[r2SCAN+rVV10] dicesium trisulfide (Cmc2_1): shear modulus = 7 GPa, Young's modulus = 19 GPa
[DFT-PBE] BaCu2O2 (I4_1/amd): shear modulus = 21 GPa, Young's modulus = 56 GPa
[DFT-r2SCAN] ZrTiZn2 (Fm-3m): shear modulus = 54 GPa, Young's modulus = 140 GPa
[r2SCAN+rVV10] Th2Te (P4/nmm): shear modulus = 18.2 GPa, Young's modulus = 50.8 GPa
[DFT-r2SCAN] gamma′-TiCo3: shear modulus = 63 GPa, Young's modulus = 172 GPa
[DFT-PBE] MgBe2N2 (P-3m1): shear modulus = 164.5 GPa, Young's modulus = 380 GPa
[r2SCAN+U] Al3VO6 (P-1): shear modulus = 133 GPa, Young's modulus = 338 GPa
[DFT-r2SCAN] LiTa2NSe2 (R-3m): shear modulus = 85.4 GPa, Young's modulus = 209 GPa
[r2SCAN+U] Al3MoO6 (R3): shear modulus = 123 GPa, Young's modulus = 314 GPa
[DFT-r2SCAN] LiCaN (Pnma): shear modulus = 43 GPa, Young's modulus = 109 GPa
[DFT-r2SCAN] Re4Cu3C (P-6m2): shear modulus = 112 GPa, Young's modulus = 293 GPa
[DFT-r2SCAN] PdF2-type zinc difluoride: shear modulus = 49 GPa, Young's modulus = 130 GPa [expt.: ZnF2 (P42/mnm): shear modulus = 39.4 GPa]
[r2SCAN+rVV10] Eu2CuAlSn2 (P3m1): shear modulus = 34 GPa, Young's modulus = 83 GPa
[DFT-r2SCAN] ordered Ga0.5Al0.5Sb (P-4m2): shear modulus = 33 GPa, Young's modulus = 83 GPa
[DFT-r2SCAN] VNiSn (P6_3/mmc): shear modulus = 68 GPa, Young's modulus = 174 GPa
[r2SCAN+rVV10] TlHg2SbTe4 (R-3m): shear modulus = 10 GPa, Young's modulus = 28 GPa